Within DFT-r2SCAN, an In atom (bonded to 4 O; to 5 O without the defect; 2.42 Å from the defect) at an O vacancy holding two H (charge +2; as one H on metal and a hydroxyl; the missing O was bonded to 2 In and 1 Ga; nearest metals Ga at 1.8 Å, In at 2.3 Å, In at 2.4 Å, Zn at 3.4 Å and Zn at 3.7 Å) in amorphous In-Ga-Zn oxide (In:Ga:Zn = 5:1:6) (remark: not checked against measurements; a learned potential made the glass; without the cell's charged background, about 0.2 eV higher per unit of positive charge; with the core hole its sign may differ) is found to have an initial-state indium 1s core-electron binding energy minus its mean value in the film without defects of 0.47 eV and an In 1s binding energy shift without final-state effects, relative to the same atom in the absence of the defect of 0.47 eV. Within DFT-r2SCAN, an In atom (bonded to 5 O; 3.23 Å from the defect) at an O vacancy with one H 3.9 Å away (charge -1; as H on metal; the missing O was bonded to 2 In and 1 Zn; the metals nearest to the vacant site are Ga at 1.1 Å, Zn at 1.8 Å, Zn at 2.0 Å, In at 3.3 Å and Zn at 3.4 Å) in amorphous In-Ga-Zn oxide (In:Ga:Zn = 3:1:1) (remark: not checked against measurements; a learned potential made the glass; it may ionize in a larger cell; metals trap two of the electrons, and in HSE06 such forms are almost never as stable as charge +1; without the cell's charged background, about 0.2 eV higher per unit of positive charge; with the core hole its sign may differ) is found to have an initial-state indium 1s core-electron binding energy minus its mean value in the film without defects of 0.05 eV and an In 1s binding energy shift without final-state effects, relative to the same atom in the absence of the defect of 0.27 eV.